Calculated properties

| formula | system | functional | remark | result |
|---|---|---|---|---|
| the reaction Mo(C6H6)* → Mo* + C6H6* on Mo(111) | - | optB88-vdW//rev-vdW-DF2 | the same calculation in rev-vdW-DF2 missed its lab check; the saddle has no imaginary mode on a rigid slab; an earlier saddle may be higher | activation energy (Ea) relative to the adsorbed reactant state 0.97 eV |
| the reaction Hdmpd* → dmpd* + H* on Ru(10-15) | Hdmpd: 2,4-dimethyl-1,3-pentadiene, dmpd: 2,4-dimethylpentadienyl | r2SCAN+rVV10//rev-vdW-DF2 | the same calculation in rev-vdW-DF2 missed its lab check | activation energy (Ea) relative to the adsorbed reactant state 0.14 eV; transition-state energy referenced to the vapor-phase reactant -3.54 eV |